First-principles data

Within PET-MAD-S 1.6 (machine-learned potential), In3BAs3Sb [Pm] is found to have a ΔE_f of -0.01 eV atom⁻¹. Within DFT-LDA, Na3NbSe4 [I-43m] (remark: doubtful: it includes the strain energy of another functional's geometry) is found to have a ΔE_f of -0.92 eV atom⁻¹. LuYBa2O5 [P1, #1] was studied in GGA-PBEsol, where its ΔE_f equals -3.16 eV atom⁻¹. Within HSE06 hybrid DFT, Al4NiSi [P4/mmm, #123] is found to have a ΔE_f of -0.26 eV atom⁻¹. LuAlO3 (LuAP) [R3c, #161] was studied in r2SCAN meta-GGA, where its ΔE_f equals -3.56 eV atom⁻¹. Within HSE06 hybrid DFT, IrHf [P4/mmm, #123] is found to have a ΔE_f of -1.01 eV atom⁻¹. Experimentally, IrHf (phase not stated) has a formation enthalpy of -196.1 kJ/mol (crystal structure not reported). Cu2CaGe2 [I4/mmm, #139] was studied in SevenNet-l3i5 (machine-learned potential), where its ΔE_f equals -0.38 eV atom⁻¹. GaB2N2As [P3m1, #156] was studied in r²SCAN+rVV10, where its ΔE_f equals -0.14 eV atom⁻¹. Within GAM, AlGaInP3 [P6_3mc, #186] is found to have a ΔE_f of -0.11 eV atom⁻¹. Within r2SCAN meta-GGA, TiZrC [P-62m, #189] is found to have a ΔE_f of -0.42 eV atom⁻¹. ZnSr3N2O [P4/mmm, #123] was studied in WC (remark: doubtful: it includes the strain energy of another functional's geometry), where its ΔE_f equals -1.24 eV atom⁻¹. Within r²SCAN+D3(BJ), YBO2S [Cmc2_1, #36] is found to have a ΔE_f of -2.81 eV atom⁻¹. L12 Co3Nb [Pm-3m, #221] was studied in RPA@r²SCAN, where its ΔE_f equals -0.07 eV atom⁻¹. Measurements on Co3Nb (phase not stated) find a formation enthalpy of -14.1 kcal/mol (298 K). Within DFT-LDA, Zr2Te [P-3m1] is found to have a ΔE_f of -0.50 eV atom⁻¹. Ga2InP3 [Cc, #9] was studied in PET-OMAD-S (machine-learned potential), where its ΔE_f equals -0.33 eV atom⁻¹. Within r2SCAN meta-GGA, CdMgSe2 [P1, #1] is found to have a ΔE_f of -1.06 eV atom⁻¹. Cs2Sb2STe2Se [P1, #1] was studied in GGA-PBEsol, where its ΔE_f equals -0.58 eV atom⁻¹. Within HSE06 hybrid DFT, AgZnGaS3 [Cm] is found to have a ΔE_f of -0.73 eV atom⁻¹. Within SevenNet-0+D3(BJ) (machine-learned potential), TiBaN2 [I-42d, #122] is found to have a ΔE_f of -1.37 eV atom⁻¹. Bi2AuK5 [R-3m, #166] was studied in r2SCAN meta-GGA, where its ΔE_f equals -0.53 eV atom⁻¹. Rh9TiTa2 [P-3m1, #164] was studied in PET-OMat-S (machine-learned potential), where its ΔE_f equals -0.62 eV atom⁻¹. RuV2NbN4 [P3m1, #156] was studied in GGA-PBEsol, where its ΔE_f equals -0.80 eV atom⁻¹. Zn4Cd2S5Se [R3m, #160] was studied in GGA-PBEsol, where its ΔE_f equals -0.72 eV atom⁻¹. Within HSE06 hybrid DFT, Ru3Ta2Nb [Cmmm, #65] is found to have a ΔE_f of -0.38 eV atom⁻¹.